At the LAK on r2SCAN geometries level, a Zn atom (bonded to 4 O and 1 H; to 5 O without the defect; 1.94 Å from the defect) at an O vacancy holding one H (charge +1; as H on metal; the missing O was bonded to 1 In, 1 Ga and 2 Zn; nearest metals Ga at 1.9 Å, Zn at 2.3 Å, Zn at 2.4 Å, In at 2.5 Å and Zn at 3.2 Å) in am-InGaZnO4 (remark: such values missed their lab check; a learned potential made the glass) shows a ⁶⁷Zn quadrupole coupling constant (C_Q) of -22.7 MHz.